- FeAl₃ (P4₂/mnm): Boltzmann equation in the hybrid HSE06 coherence fraction κC/κL at 300 K (HSE06, BTE) 3.74 %, κL anisotropy (max/min) at 300 K from the HSE06 phonon BTE 1.24, min. principal κL (300 K, BTE, HSE06) 8.92 W m⁻¹ K⁻¹, mean phonon Γ/ω (HSE06, 300 K) 1.0 %, Tr(κph)/3 at 300 K at the HSE06 level 10.34 W m⁻¹ K⁻¹ [measured: FeAl3 (C2/m): thermal conductivity 7.95 W/(m K) (thin reaction layer between steel and cast Al)]
- Gd₂MoO₆ (C2/c): Boltzmann equation in the hybrid HSE06 coherence fraction κC/κL at 300 K (HSE06, BTE) 23.15 %, phonon ⟨Γ/ω⟩ at 300 K (HSE06, BTE) 2.65 %
- Rb₂HgSnTe₄ (I-42m): Boltzmann equation in the hybrid HSE06 coherence fraction κC/κL at 300 K (HSE06, BTE) 15.41 %, κL anisotropy (max/min) at 300 K from the HSE06 phonon BTE 2.88, min. principal κL (300 K, BTE, HSE06) 0.31 W m⁻¹ K⁻¹, phonon ⟨Γ/ω⟩ at 300 K (HSE06, BTE) 5.23 %, Tr(κph)/3 at 300 K at the HSE06 level 0.50 W m⁻¹ K⁻¹
- cubic spinel ZnIn₂O₄: Boltzmann equation in the hybrid HSE06 coherence fraction κC/κL at 300 K (HSE06, BTE) 2.60 %, κL anisotropy (max/min) at 300 K from the HSE06 phonon BTE 1.00, lowest principal lattice thermal conductivity κ_lat at T = 300 K with the HSE06 hybrid functional 17.0 W m⁻¹ K⁻¹, phonon ⟨Γ/ω⟩ at 300 K (HSE06, BTE) 1.61 %, HSE06-BTE ⟨κl⟩ at 300 K 16.98 W m⁻¹ K⁻¹
- BiInTe (Pnma): Boltzmann equation in the hybrid HSE06 coherence fraction κC/κL at 300 K (HSE06, BTE) 2.56 %, κL anisotropy (max/min) at 300 K from the HSE06 phonon BTE 5.53, min. principal κL (300 K, BTE, HSE06) 0.71 W m⁻¹ K⁻¹, phonon ⟨Γ/ω⟩ at 300 K (HSE06, BTE) 1.07 %, Tr(κph)/3 at 300 K at the HSE06 level 2 W m⁻¹ K⁻¹
- Mg₂ZnO₃ (P-3m1): Boltzmann equation in the hybrid HSE06 coherence fraction κC/κL at 300 K (HSE06, BTE) 4.19 %, κL anisotropy (max/min) at 300 K from the HSE06 phonon BTE 1.57, min. principal κL (300 K, BTE, HSE06) 8.76 W m⁻¹ K⁻¹, phonon ⟨Γ/ω⟩ at 300 K (HSE06, BTE) 2.01 %, Tr(κph)/3 at 300 K at the HSE06 level 12.1 W m⁻¹ K⁻¹
- Y2ZrO5 (Pnma): Boltzmann equation in the hybrid HSE06 coherence fraction κC/κL at 300 K (HSE06, BTE) 10.77 %, HSE06 anisotropy ratio (max/min) of the lattice thermal conductivity at 300 K 1.34, lowest principal lattice thermal conductivity κ_lat at T = 300 K with the HSE06 hybrid functional 5.46 W m⁻¹ K⁻¹, mean phonon Γ/ω (HSE06, 300 K) 2.0 %, HSE06-BTE ⟨κl⟩ at 300 K 6.35 W m⁻¹ K⁻¹
- RbCuZrTe₃ (P2₁/m): Boltzmann equation in the hybrid HSE06 coherence fraction κC/κL at 300 K (HSE06, BTE) 16.47 %, κL anisotropy (max/min) at 300 K from the HSE06 phonon BTE 4.12, min. principal κL (300 K, BTE, HSE06) 0.34 W m⁻¹ K⁻¹, phonon ⟨Γ/ω⟩ at 300 K (HSE06, BTE) 3.93 %, Tr(κph)/3 at 300 K at the HSE06 level 0.80 W m⁻¹ K⁻¹
- Pr₂TiO₅ (Pnma): Boltzmann equation in the hybrid HSE06 coherence fraction κC/κL at 300 K (HSE06, BTE) 10.40 %, κL anisotropy (max/min) at 300 K from the HSE06 phonon BTE 2.16, min. principal κL (300 K, BTE, HSE06) 3.46 W m⁻¹ K⁻¹, phonon ⟨Γ/ω⟩ at 300 K (HSE06, BTE) 2.81 %, Tr(κph)/3 at 300 K at the HSE06 level 4.97 W m⁻¹ K⁻¹
- delafossite CuAlO2 (R-3m): Boltzmann equation in the hybrid HSE06 coherence fraction κC/κL at 300 K (HSE06, BTE) 0.26 %, κL anisotropy (max/min) at 300 K from the HSE06 phonon BTE 1.44, min. principal κL (300 K, BTE, HSE06) 53.64 W m⁻¹ K⁻¹, phonon ⟨Γ/ω⟩ at 300 K (HSE06, BTE) 0.87 %, Tr(κph)/3 at 300 K at the HSE06 level 61.46 W m⁻¹ K⁻¹ [measured: thermal conductivity 3.5 W/(m K) (delafossite, 298 K, bulk material)]
- Na₄SnO₃ (Cc): Boltzmann equation in the hybrid HSE06 coherence fraction κC/κL at 300 K (HSE06, BTE) 27.00 %, κL anisotropy (max/min) at 300 K from the HSE06 phonon BTE 1.57, lowest principal lattice thermal conductivity κ_lat at T = 300 K with the HSE06 hybrid functional 1.10 W m⁻¹ K⁻¹, phonon ⟨Γ/ω⟩ at 300 K (HSE06, BTE) 4.60 %, HSE06-BTE ⟨κl⟩ at 300 K 1.43 W m⁻¹ K⁻¹
- CuV₂O₆ (P-1): Boltzmann equation in the hybrid HSE06 coherence fraction κC/κL at 300 K (HSE06, BTE) 9.13 %, phonon ⟨Γ/ω⟩ at 300 K (HSE06, BTE) 3.00 %